Simulation summary

crystal, symmetry, theory, formation enthalpy [eV/atom], measured
UIn₃, "Pm3̄m, no. 221", r²SCAN, -0.31, "formation enthalpy = -63.7 kJ/mol, or -0.165 eV/atom (AuCu3 type, 298 K, dynamic differential calorimetry)"